Computed values

We ran ωB97X-D3(BJ) on an intermediate formed when MoO₂F₂ undergoes gas-phase ligand exchange with AlH₃ to yield MoH(O)₂F and AlH₂F (singlet, whose only reacting bonds are the old Mo-F and the new Mo-H, off the path) and found that its MBO(O–Al) for the longer additional inter-reactant bond is 0.52 and its net charge of the first reactant fragment from Hirshfeld population analysis is -0.11 e.